Calculated properties

rhombohedral In3Sc2N5 (space group R3m) by PBEsol -> calculated E_g 0.83 eV
Sc6As5Se (space group C2/m), (010) surface, 17.2 Å film by r²SCAN-L -> electron work function 3.87 eV
trigonal In7HfPt12 (space group P3m1), pair in the far arrangement by PBEsol -> mean density of states in a window of roughly ±0.4 eV centred on E_F 0.254 states/eV per atom
orthorhombic PbO2 (lead(IV) oxide) (space group Pnma), (100)-oriented surface, film thickness 12.2 Å by r2SCAN -> EA 7.08 eV
tetragonal Al10Ru2NbTaTi2 (space group I4/mmm) by TPSS -> cell volume per atom 15.3 Å³ per atom
InGeS3, free-standing 2D crystal by HSE06 -> calculated maximum bandgap in the neighbourhood of the Fermi energy 1.650 eV, calculated energy separation between the highest filled and lowest empty states 1.650 eV
monoclinic TiLu2SiO7 (space group Cm), N_O defect (site 3 of 5), substitution level 1/21 by HLE17 -> net μ_spin per cell 1 Bohr magnetons, maximum local spin moment 0.659 Bohr magnetons
orthorhombic SnInAgCuNi2 (space group Amm2) by PBEsol -> cell volume per atom 17.0 Å³ per atom
BaSnS3 (space group Pnma) by HSE06 -> calculated E_g^dir 2.000 eV
monoclinic TbHO2 by HSE06 -> net spin moment 1.50 μB per atom
Pt2SbSe3 (space group P-3), Mn substituting for Sb, 1 in 6 by HSE06 -> net μ_spin per cell 4.425 Bohr magnetons, maximum local spin moment 4.535 Bohr magnetons
monoclinic ZnSc6Se5(010) surface (space group C2/m), film thickness 11.4 Å by HISS (remark: doubtful: it includes the strain energy of another functional's geometry) -> γ_surf 0.89 J/m2
Sr3Cu2Ge3 (space group Cmcm), (110) surface, 7.9 Å film by vdW-DF3-opt1 -> mean density of states in a window of roughly ±0.2 eV centred on E_F 0.788 states/eV per atom
orthorhombic Hg3Cd2S3Se2 (space group Imm2), Sb_Se defect (site 2 of 2), substitution level 1/6 by TM (remark: doubtful: it includes the strain energy of another functional's geometry) -> substitution energy 1.82 eV
tetragonal NbTaC2(100) surface (space group P4/nmm), film thickness 4.7 Å by PBEsol -> γ_surf 3.64 J/m2
trigonal Ga2Rh2Ge(10-10) surface (space group P-3m1), film thickness 10.7 Å by r2SCAN -> γ_surf 1.51 J/m2
Rh5Cr2, thin (001)-oriented layer, thickness ≈ 10 Å, indexed as {11-23} in the underlying hexagonal cell, Au substituted for the outermost Rh by r2SCAN (remark: doubtful) -> net spin moment 0.60 μB per atom
rhombohedral Sn4CuPd2(10-11) surface (space group R-3m), film thickness 11.0 Å by HSE06 -> calculated E_g 0.00 eV
triclinic Se18S8I (space group P1), pair in the far arrangement by r²SCAN+rVV10 (remark: doubtful) -> calculated maximum bandgap in the neighbourhood of the Fermi energy 0.609 eV
LaYGe3 (space group Cmcm), (001) surface, 6.0 Å film by r2SCAN (remark: doubtful) -> mean density of states in a window of roughly ±0.2 eV centred on E_F 0.604 states/eV per atom
tetragonal Ga2SbS4(100) surface (space group I4/m), film thickness 7.2 Å by AM05 -> electron work function 5.31 eV
monoclinic Y4SbBi3 (space group P2/c), As_Bi defect (site 3 of 3), substitution level 1/12 by r²SCAN+SOC (remark: doubtful: it includes the strain energy of another functional's geometry) -> substitution energy -1.14 eV
tetragonal Bi4Ca3SrBa4 (space group I-42m) by PET-OMat-S (machine-learned potential) -> transverse sound velocity v_t of the polycrystalline aggregate 1.525 km/s, Debye temperature derived from elastic moduli 146.2 K
orthorhombic NiLaO3 (space group Imma), V_O^0 defect (5-fold site), supercell of 40 atoms by r²SCAN+rVV10 (remark: doubtful: the run may have ended in a false, metastable or unconverged electronic or spin state) -> mean density of states in a window of roughly ±0.4 eV centred on E_F 0.133 states/eV per atom, spin polarization P close to the Fermi level 35.74 %, net μ_spin per cell 9.785 Bohr magnetons, maximum local spin moment 1.328 Bohr magnetons